DFT results

When the reaction Rh(C2H4)2Cp(g) + Al(CH3)3(g) + 20/17 H2(g) → RhAl(s) + 19/17 CpH(g) + 2 C2H4(g) + 41/17 CH4(g) is calculated with optB88-vdW//rev-vdW-DF2 (remark: this method missed its lab check, putting depositions too far uphill), the electronic contribution to the reaction energy is -3.02 eV, the reaction free energy at 200 °C with each gas at 1 bar is -4.28 eV, the reaction free energy at 300 °C with each gas at 1 bar is -4.56 eV and the reaction free energy at 400 °C with each gas at 1 bar is -4.82 eV.
We ran rev-vdW-DF2 on the elementary step HCHO* → HCO* + H* at the N/Ti-terminated (100) surface of TiN (remark: this method missed its lab check) and found that its activation barrier relative to the adsorbed reactant is 1.30 eV and its TS energy vs. gas-phase reactant is 0.02 eV.
When the reaction Si-O + H2O → Si-OH + H-O of one molecule with one Si-O bond in organosilicate glass (SiCOH) with two methyl groups to three Si (modelled as Si27C18O45H54) (at one 1.63 Å bond picked for a low transition state, with the attacked Si bonded to 4 O, and the leaving O to 2 Si at an angle of 126° to the bond) is calculated with r2SCAN on r2SCAN+rVV10 geometries (remark: not checked against measurements; the glass is a bond-switching model), the encounter complex energy relative to the infinitely separated molecule and glass is -0.32 eV.
We ran r2SCAN+rVV10 on ZrO2 in the monoclinic P21/c phase, Sc substituting on 6.25% of cation sites and F on 3.12% of anion sites (stress-free, one quasi-random Zr30Sc2O62F2 cell) and found that its effective number of nearest neighbors of Sc is 6.8, its mean Sc bond length is 2.147 Å, its effective number of nearest neighbors of Zr is 6.7, its mean Zr bond length is 2.141 Å, its effective number of nearest neighbors of O is 3.5 and its mean O bond length is 2.141 Å.